Calculated properties

Ga(iPr)3 adsorbed on hydroxylated α-Al2O3(0001), with 15.3 bridging OH per nm², coverage 0.73 per nm², intact | rev-vdW-DF2//r2SCAN+rVV10 (remark: not checked against measurements) | energy of adsorption, negative when adsorption is favorable: -0.88 eV
Cr(CO)<sub>6</sub> on α-quartz SiO<sub>2</sub>(0001) with 9.7 geminal silanols per nm², undissociated, 0.70 molecules/nm² | RPBE-D3//r2SCAN+rVV10 (remark: the same calculation in r2SCAN+rVV10 missed its lab check) | energy of adsorption, negative when adsorption is favorable: -0.46 eV